AuCuSn2 [Imm2], (010) surface, 10.5 Å film | GGA-PBE | average DOS within approximately ±0.2 eV of the Fermi level 0.558 states/eV per atom
(111)-oriented fluorite-type Al$_{2}$Cu surface [Fm$\bar{3}$m], 13.2 Å film | EAM (force field) | surface energy per unit area 1.05 J/m^2
PbZr3O4F6 [Fm-3m], neutral F vacancy, 28-atom cell, from the pure elements | SevenNet-l3i5 (machine-learned potential) | energy of formation 4.57 eV
Ge3 Si2 Sn1 [P3m1] | GGA-PBEsol (remark: doubtful) | average DOS within approximately ±0.2 eV of the Fermi level 0.061 states/eV per atom
(11$\bar{2}$0)-oriented Al2 In1 N1 P2 surface [P3m1], 3.7 Å film | DFT-LDA (remark: doubtful: it includes the strain energy of another functional's geometry) | surface energy per unit area 0.47 J/m^2
3C-SiC [F-43m], (110) surface, 9.2 Å film, hydrogen-capped | WC | E$_{vac}$ − E$_{CBM}$ 3.11 eV
HfSSe [C2/m] | r2SCAN+rVV10 | computed band-gap energy 0.89 eV
marcasite FeTe2 [Pnnm], (001) surface, 11.5 Å film | RPBE (remark: doubtful) | average DOS within approximately ±0.2 eV of the Fermi level 0.589 states/eV per atom
Mg1 Ni4 S8 [R$\bar{3}$m], zinc at the nickel position (site 2 of 2), 1 in 8 | r²SCAN (remark: doubtful: it includes the strain energy of another functional's geometry) | ΔE$_{sub}$ -0.61 eV
F2 H1 Li1 [R$\bar{3}$m], sulfur at the fluorine position, 1 in 16 | HSE (remark: doubtful: the run may have ended in a false, metastable or unconverged electronic or spin state) | computed widest band gap in the vicinity of the Fermi level 5.344 eV | computed ε(lowest unoccupied) − ε(highest occupied) 0.000 eV | max. atomic spin moment m$_{s}$ 0.562 μ_B
MnP-type NiSi [Pnma], (001) surface, 11.3 Å film | GGA-PBE | work function 4.46 eV [measured: NiSi (Pnma): work function 4.82 eV]
C49 HfSi2 [Cmcm], (001) surface, 3.6 Å film | r²SCAN | work function 4.35 eV [measured: HfSi2 (Cmcm): work function 4.51 eV (298 K)]
Li2GeO3 [Cmc21], (100) surface, 9.7 Å film | MACE-MPA-0 (machine-learned potential) | surface energy per unit area 0.61 J/m^2
As1 Bi2 Sb1 Se3 Te3, ultrathin sheet | HSE | computed band-gap energy 1.28 eV
Pb1 Pt4 Sn3 Ti4 [P$\bar{4}$3m] | MACE-MPA-0 (machine-learned potential) | modulus of rigidity (Hill average) 44.78 GPa | Hill-averaged Young's modulus 120.2 GPa | maximum phonon frequency at Γ (simulation cell) 233.0 cm-1 | energy of mixing ΔE$_{mix}$ (reference states: TiPtSn and TiPtPb, both in space group F$\bar{4}$3m) -5.007 meV per atom | VRH Poisson's ratio 0.342 | v$_{L}$ (polycrystal) 4.233 km/s
Al1 Cu1 Ru1 [Fmmm], neutral ruthenium-on-aluminum antisite defect, 24-atom cell, from the pure elements | PET-MAD-S 1.6 (machine-learned potential) | energy of formation 1.03 eV
TiW2 [P-3m1], (0001) surface, 11.0 Å film | PET-MAD-S 1.6 (machine-learned potential) | surface energy per unit area 4.05 J/m^2
(001)-oriented iron surface [Fm$\bar{3}$m], 3.4 Å film | GGA-PBEsol | mean distance to the closest neighbouring atom 2.419 angstrom | height difference between the highest and lowest nuclei in the film 1.879 angstrom | minimum atomic pair distance r$_{min}$ 2.419 angstrom
Hf1 Nb1 Te6 Zr1 [Cm], ultrathin sheet, 1 layer | PBE+D3(BJ) | cleavage energy E$_{cl}$ 0.60 J/m^2
Pt3TeS3Se2 [Cm], Fe substituting for Pt (next to 3 S, 1 Se and 2 Te), 1 in 9 | rev-vdW-DF2 | a-axis lattice constant 11.72 angstrom | lattice parameter b 3.715 angstrom | unit-cell edge length c 8.089 angstrom | average distance from the dopant site to its 6 nearest neighbors 2.397 angstrom | relative variation of the volume per atom -1.399 %
Mo6SbS8 [R-3], Cl substituting for S (next to 4 Mo), 6.25% Cl | GGA-PBEsol (remark: doubtful) | average DOS within approximately ±0.4 eV of the Fermi level 0.300 states/eV per atom
(10$\bar{1}$0)-oriented hafnium nitride surface [P6$_{3}$/mmc], 10.9 Å film | GGA-PBE | mean distance to the closest neighbouring atom 2.233 angstrom | height difference between the highest and lowest nuclei in the film 9.593 angstrom | minimum atomic pair distance r$_{min}$ 2.187 angstrom
(110)-oriented zinc-blende gallium phosphide surface [F$\bar{4}$3m], 17.5 Å film | GGA-PBE | surface energy per unit area 0.75 J/m^2 [measured: surface energy 1.9 J/m² (zinc-blende, (110) face)]
Bi1 Ir2 Nb1 S8, neutral sulfur vacancy (site 5 of 8) in a sheet, 36-atom cell | PBE0 (remark: doubtful) | E$_{vac}$ − E$_{CBM}$ 5.43 eV
Cd4Hg2S3Se3 [P3m1], neutral Li interstitial, 36-atom cell, from the pure elements | GGA-PBE | energy of formation -1.12 eV
Al2 Bi1 La1 O6 [I$\bar{4}$2m], neutral lanthanum-on-bismuth antisite defect, 40-atom cell, from the pure elements | GGA-PBEsol | energy of formation -6.30 eV
H1 Si3 [P$\bar{3}$m1], ultrathin sheet, 2 layers | rev-vdW-DF2 | cleavage energy E$_{cl}$ 0.22 J/m^2
Ga3 N2 P1 [P3m1], neutral gallium-on-nitrogen antisite defect (site 3 of 4), 36-atom cell, from the pure elements | r²SCAN (remark: doubtful: it includes the strain energy of another functional's geometry) | energy of formation 4.38 eV
Fe3Co2Ni [P4/mmm], neutral Co-on-Ni antisite, 24-atom cell, from the pure elements | optB88-vdW (remark: doubtful: it includes the strain energy of another functional's geometry) | energy of formation -0.22 eV
Ag1 K1 O2 [P2$_{1}$/c] | GGA-PBEsol | a-axis lattice constant 5.921 angstrom | lattice parameter b 3.723 angstrom | unit-cell edge length c 5.551 angstrom | ρ 4.941 g/cm³ | mean distance to the closest neighbouring atom 2.151 angstrom | β (conventional cell) 100.6 °
(100)-oriented Ir1 K4 O4 surface [I4/m], 11.7 Å film | GGA-PBEsol | mean distance to the closest neighbouring atom 2.226 angstrom | height difference between the highest and lowest nuclei in the film 11.77 angstrom | minimum atomic pair distance r$_{min}$ 1.900 angstrom
Hf1 N6 Ti3 Zr2 [C2/m] | GGA-PBEsol | volume 10.5 Å³ per atom